Computed values

| Crystal | Symmetry | Theory | Remark | Hole effective mass mh* harmonically averaged over directions [m0] |
|---|---|---|---|---|
| C₁₄H₁₄Cl₂CdN₂O | P-1 | DFT (LDA) | doubtful | 2.358 |